Simulation summary

[PET-OMat-S (machine-learned potential)] platinum nickel silver oxide PtNi2Ag3O6 in C2/m, #12: polycrystalline shear modulus in the Voigt-Reuss-Hill approximation = 41.78 GPa, modulus of elasticity (Hill average) = 112.7 GPa, ν_H = 0.348, polycrystalline longitudinal sound velocity = 4.748 km s⁻¹, v_t (polycrystal) = 2.290 km s⁻¹, Debye temperature Θ_D from the average sound velocity = 328.4 K
[PET-OMat-S (machine-learned potential)] yttrium silver sulfide YAgS2 in P3m1, #156: polycrystalline shear modulus in the Voigt-Reuss-Hill approximation = 16.16 GPa, modulus of elasticity (Hill average) = 44.51 GPa, single-crystal elastic constant C11 = 102.7 GPa, single-crystal elastic constant C12 = 41.43 GPa, single-crystal elastic constant C13 = 42.12 GPa, single-crystal elastic constant C33 = 86.82 GPa
[PET-MAD-S 1.6 (machine-learned potential)] scandium titanium antimonide ScTi2Sb in Cmcm, #63: polycrystalline shear modulus in the Voigt-Reuss-Hill approximation = 42.79 GPa, modulus of elasticity (Hill average) = 109.4 GPa, ν_H = 0.279, polycrystalline longitudinal sound velocity = 5.103 km s⁻¹, v_t (polycrystal) = 2.828 km s⁻¹, Debye temperature Θ_D from the average sound velocity = 343.4 K
[CHGNet 0.3.0 (machine-learned potential)] Sr2Ag2NiO2Se2 in I4/mmm, #139: polycrystalline shear modulus in the Voigt-Reuss-Hill approximation = 14.39 GPa, modulus of elasticity (Hill average) = 39.88 GPa, single-crystal elastic constant C11 = 100.9 GPa, single-crystal elastic constant C12 = 62.59 GPa, single-crystal elastic constant C13 = 41.33 GPa, single-crystal elastic constant C33 = 61.20 GPa
[EAM (force field)] intermetallic TiPdAu2 in Pmmn, #59: polycrystalline shear modulus in the Voigt-Reuss-Hill approximation = 31.51 GPa, modulus of elasticity (Hill average) = 88.27 GPa, ν_H = 0.401, polycrystalline longitudinal sound velocity = 3.761 km s⁻¹, v_t (polycrystal) = 1.531 km s⁻¹, Debye temperature Θ_D from the average sound velocity = 200.9 K
[MACE-MPA-0 (machine-learned potential)] tantalum niobium tin oxide Ta3NbSn2O12 in P1, #1: polycrystalline shear modulus in the Voigt-Reuss-Hill approximation = 48.29 GPa, modulus of elasticity (Hill average) = 124.0 GPa, highest zone-center phonon frequency of the computed cell = 857.6 cm^-1, enthalpy of mixing ΔH_mix from the C2/c end members Ta2SnO6 and Nb2SnO6 = 0.395 meV atom⁻¹, ν_H = 0.284, polycrystalline longitudinal sound velocity = 4.689 km s⁻¹
[PET-MAD-S 1.6 (machine-learned potential)] Ba3Rh3CuIr2Sn6 in F222, #22: polycrystalline shear modulus in the Voigt-Reuss-Hill approximation = 21.39 GPa, modulus of elasticity (Hill average) = 57.58 GPa, highest zone-center phonon frequency of the computed cell = 207.0 cm^-1, enthalpy of mixing ΔH_mix from the I-4m2 end members BaRhIrSn2 and BaRhCuSn2 = -2.069 meV atom⁻¹, ν_H = 0.346, polycrystalline longitudinal sound velocity = 3.250 km s⁻¹
[PET-MAD-S 1.6 (machine-learned potential)] intermetallic Ag5Cu4 in Fmmm, #69: polycrystalline shear modulus in the Voigt-Reuss-Hill approximation = 32.54 GPa, modulus of elasticity (Hill average) = 88.18 GPa, ν_H = 0.355, polycrystalline longitudinal sound velocity = 3.816 km s⁻¹, v_t (polycrystal) = 1.810 km s⁻¹, Debye temperature Θ_D from the average sound velocity = 247.3 K